First-principles data

We ran r2SCAN meta-GGA on RbBrF2 [P63/mmc, no. 194] and found that its mean Bader basin volume (Rb) is 27.6 Å³, its mean Bader basin volume (Br) is 38.6 Å³ and its mean Bader basin volume (F) is 16.4 Å³.
When Pt6NiMg5 [Immm, no. 71] is calculated with r2SCAN meta-GGA, the mean Bader basin volume (Mg) is 5.0 Å³, the mean Bader basin volume (Ni) is 11.5 Å³ and the mean Bader basin volume (Pt) is 23.9 Å³.